DFT results

a bilayer of MoSiGeN4 (N-Ge-N-Mo-N-Si-N from the bottom) on WSi2N4 with its upper layer shifted 1/6 of the cell's long diagonal from AbBcBbA AbBcBbA stacking, sites lettered from the bottom, anions in capitals, strained to a common lattice, AbBcBbA BcCaCcB is at 1/3 / r2SCAN+rVV10 (remark: not checked against measurements) / energy vs. the AbBcBbA BcCaCcB stacking: 42.74 meV per unit cell / interlayer distance between facing atomic planes: 3.195 Å / electrostatic potential step Δφ across the slab (vacuum above minus below): 591.2 mV